Computed values

Crystal & Space group & Case & Method & Remark & Result \\
\hline
TiIrSi & P31m & - & r2SCAN meta-GGA & - & DOS near E$_F$ (about ±0.4 eV) 0.574 states/eV per atom \\
alpha-Sn & - & substitutional Y dopant, sublattice concentration 1/32 & SOGGA & doubtful & DOS near E$_F$ (about ±0.4 eV) 0.222 states/eV per atom \\
Co$_3$Pd$_4$Ni & P$\bar{6}$m2 & Ag-on-Pd substitution (site 2 of 2), 25% Ag-doped & HSE06 hybrid DFT & - & DOS near E$_F$ (about ±0.4 eV) 0.384 states/eV per atom; spin polarisation near the Fermi level -35.57 %; total spin moment m$_s$ of the cell 7.95 μ_B; maximum site-projected spin moment 2.307 μ_B \\
YSc$_2$Rh$_3$ & P4/mmm & Au-on-Rh substitution (13-fold site), sublattice concentration 1/12 & HSE06 hybrid DFT & - & DOS near E$_F$ (about ±0.4 eV) 0.339 states/eV per atom \\
YbMgGe & Pnma & neutral interstitial H, 24-atom simulation cell & DFT (PBEsol) & - & DOS near E$_F$ (about ±0.4 eV) 4.671 states/eV per atom \\
Co$_2$FeSi & Fm$\bar{3}$m & Pt-on-Fe substitution, 25% Pt-doped & r2SCAN+rVV10 & - & DOS near E$_F$ (about ±0.4 eV) 0.426 states/eV per atom; spin polarisation near the Fermi level -23.54 %; total spin moment m$_s$ of the cell 20.77 μ_B; maximum site-projected spin moment 3.090 μ_B \\
fcc Ir & - & - & DFT (PBEsol) & - & DOS near E$_F$ (about ±0.4 eV) 0.926 states/eV per atom \\
Ba$_6$RhSb$_2$ & P31m & neutral interstitial Rh, 27-atom simulation cell & vdW-DF-C09 & - & DOS near E$_F$ (about ±0.4 eV) 0.647 states/eV per atom \\
TaNb$_2$W$_4$Mo & Pmmm & neutral W-on-Mo antisite, 32-atom simulation cell & HISS & - & DOS near E$_F$ (about ±0.4 eV) 0.463 states/eV per atom \\
HfNb$_2$WN$_4$ & P$\bar{6}$m2 & neutral interstitial N, 32-atom simulation cell & HSE12s & - & DOS near E$_F$ (about ±0.4 eV) 0.250 states/eV per atom \\
Ti2Au2AlGa3 & Fmmm & - & r2SCAN meta-GGA & - & DOS near E$_F$ (about ±0.4 eV) 0.458 states/eV per atom; formation energy referenced to the P4/mmm phases of TiAuAl$_2$ and TiAuGa$_2$ 1.477 meV atom⁻¹ \\
Ba$_4$MgIn & P4/mmm & neutral Ba vacancy (4-fold site), 24-atom simulation cell & r2SCAN+SOC & - & DOS near E$_F$ (about ±0.4 eV) 1.062 states/eV per atom \\